Computed values

Formula; Symmetry; Method; Remark; net spin moment [μB per atom]
ScAl2N3; Cmc21; r²SCAN; -; 0.00
Ca3Ru; No. 166; r²SCAN; the magnetic order is undecided; 0.04
Cu2HfO3; C2/m; r²SCAN; -; 0.00
tungsten triselenide (WSe3); No. 11; r2SCAN+rVV10; -; 0.00
Zr3Nb2Sn2Si; P63/mmc; r²SCAN; -; 0.00
Mg4Mn3Ga3; No. 53; r²SCAN; -; 0.00
InTi3N3; No. 129; r2SCAN+rVV10; -; 0.00
Sr2Al2O5; No. 29; r²SCAN; -; 0.00
CoNb8Si2Te8; No. 5; r2SCAN+rVV10; the magnetic order is undecided; 0.09
Sr2BiFeO6; C2/m; r2SCAN+U; -; 0.00
Cu2FeRh3O7; No. 160; HSE; the magnetic order is undecided; 0.00
Sm2YCuO5; No. 187; r²SCAN; 4f moments left out; 0.00